Simulation summary

r2SCAN+rVV10 predicts that triclinic Ag1 F6 O2 (P-1) (under 1 GPa) has a net magnetization of 0.11 μB per atom.
LDA predicts that rhombohedral As1 Cu1 Si1 Te1 (R3m) has a volume per atom of 22.9 Å³ per atom.
PBEsol predicts that chalcopyrite BeSiP2 has a volume per atom of 16.5 Å³ per atom.
PET-OMAD-S (machine-learned potential) gives monoclinic As2 Ba1 Bi1 (C2/m) an E_form of -0.50 eV atom⁻¹.
HSE06@PBE gives tetragonal B3 N2 P1 (I-4m2) (under uniaxial strain of +1.5% in the [100] direction) a theoretical Eg (direct) of 2.435 eV.
optB88-vdW predicts that MgLi2SiTe4 (I-42m) has a volume per atom of 30.8 Å³ per atom.
PET-OMAD-S (machine-learned potential) gives AgS2 (Pa-3) a bulk elastic modulus of 68 GPa.
rMS-RPBEl gives monoclinic Al1 Ge1 Si2 (Cm) a volume per atom of 16.9 Å³ per atom.
PBEsol predicts that orthorhombic calcium magnesium rhodium carbide CaMgRh2C2 (Fmmm) has an E_form of 0.13 eV atom⁻¹.
PBEsol predicts that orthorhombic Cd1 Cu2 Hf1 Se2 Te2 (Fmm2) (-0.5% (001) biaxial strain) has a volume per atom of 26.1 Å³ per atom.
r2SCAN+rVV10 gives tetragonal silver copper chloride Ag3CuCl4 (I-42m) (+3.6% (100) biaxial strain) a theoretical Eg (direct) of 0.700 eV.
rVV10 gives monoclinic barium strontium lead arsenide BaSrPb4As4 (P2/m) a softest optical mode frequency at q = 0 (negative if unstable) of 41.67 cm^-1.